With GGA-PBEsol, we obtain for Fe6BSiGe (P-6) a transverse speed of sound in a polycrystal of 3.533 km/s and an elastic Debye temperature of 533.7 K.
Calculations on Sr4Ag3AuBi4 (P-43m) with SevenNet-l3i5 (machine-learned potential) yield a transverse speed of sound in a polycrystal of 1.034 km/s and an elastic Debye temperature of 110.9 K.
With MACE-MPA-0 (machine-learned potential), we obtain for the hafnium tantalum titanium silicide Hf3Ta4TiSi4 (Amm2) a transverse speed of sound in a polycrystal of 2.824 km/s and an elastic Debye temperature of 364.5 K.
With HSE06 hybrid DFT, we obtain for the lutetium scandium iridium oxide Lu4Sc2IrO12 (P1) a transverse speed of sound in a polycrystal of 2.963 km/s and an elastic Debye temperature of 426.6 K.